DFT results

- NbAl₃ (niobium trialuminide) [I4/mmm], K diffusing by the vacancy mechanism, occupying the Al lattice site, associated with a missing Al atom: DFT-r2SCAN (remark: this method missed its lab check; an upper bound) activation energy of diffusion at a fixed vacancy concentration 1.44 eV
- Ti2AlC [P63/mmc], Ge migration by the vacancy mechanism, on Al's site, paired with a vacancy of Al: PBEsol on r2SCAN geometries (remark: the same calculation in r2SCAN missed its lab check) activation energy of diffusion at a fixed vacancy concentration 0.78 eV
- TaC (tantalum carbide) [Fm3̄m], Rh diffusing by the vacancy mechanism, occupying the C lattice site, associated with a missing C atom: PBEsol on r2SCAN geometries (remark: the same calculation in r2SCAN missed its lab check) activation energy of diffusion at a fixed vacancy concentration 2.91 eV
- TiRu [Pm3̄m], Ge diffusing by the vacancy mechanism, occupying the Ru lattice site, associated with a missing Ru atom: optB86b-vdW on r2SCAN geometries (remark: the same calculation in r2SCAN missed its lab check; an upper bound) activation energy of diffusion at a fixed vacancy concentration 3.87 eV
- ZrC (zirconium carbide) [Fm3̄m], In diffusing by the vacancy mechanism, occupying the Zr lattice site, associated with a missing Zr atom: RPBE on r2SCAN geometries (remark: the same calculation in r2SCAN missed its lab check; a lower path may be missing) activation energy of diffusion at a fixed vacancy concentration 2.24 eV
- Ti₂CN [I4₁/amd], Pt diffusing by the vacancy mechanism, atomically ordered alloy, impurity substituting for titanium and paired with a vacant titanium site: DFT-r2SCAN (remark: this method missed its lab check) activation energy of diffusion at a fixed vacancy concentration 3.17 eV
- NbB₂ (niobium diboride) [P6/mmm], K diffusing by the vacancy mechanism, occupying the Nb lattice site, associated with a missing Nb atom: DFT-r2SCAN (remark: this method missed its lab check; the ideal crystal is unstable in this method) activation energy of diffusion at a fixed vacancy concentration 6.11 eV
- NiSi₂ (nickel disilicide) [Fm3̄m], In diffusing by the vacancy mechanism, occupying the Si lattice site, associated with a missing Si atom: optB86b-vdW on r2SCAN geometries (remark: the same calculation in r2SCAN missed its lab check; an upper bound) activation energy of diffusion at a fixed vacancy concentration 1.02 eV